{"compound": "AgIn3P2Se2", "space_group": "P-4m2", "method": "SG4", "volume [Å³/atom]": 26.3}
{"compound": "Nb3Cr", "space_group": "P4/mmm", "method": "r2SCAN-L", "volume [Å³/atom]": 16.4}
{"compound": "Ga3Al2As5", "space_group": "I-4m2", "system": "ε_biax = -2% in the (001) plane", "method": "r2SCAN meta-GGA", "volume [Å³/atom]": 22.3}
{"compound": "MgAuF5", "space_group": "P-1", "method": "PET-MAD-S 1.6 (machine-learned potential)", "volume [Å³/atom]": 13.6}